Computed values

Calculations on Ni2PtAg3Bi6 (space group R-3, No. 148) (-1% biaxial strain in the (0001) plane) with optB88-vdW yield a density of states within about 0.4 eV of the Fermi energy of 0.393 states/eV per atom. With DFT-r2SCAN, we obtain for LaMnRuP2 (space group I-4m2, No. 119) a density of states within about 0.4 eV of the Fermi energy of 0.650 states/eV per atom.